formula; space group; system; functional; remark; isotropic ¹¹B hyperfine coupling constant [MHz]; ¹¹B anisotropic hyperfine constant b (A∥ = a + 2b) [MHz]
boron nitride; F4̄3m, cubic; pair made of a substitutional C impurity at the N site and a substitutional C impurity at the N site, charge -1, spin 1/2, about C2v symmetry, nucleus: B with 4 N at 1.56 to 1.57 Å, 3.97 Å from the atom with the most spin, mean of 2 alike; r²SCAN on HSE06 geometries; in a test radical the isotropic part was over 25% off the all-electron value; 2.93; 1.06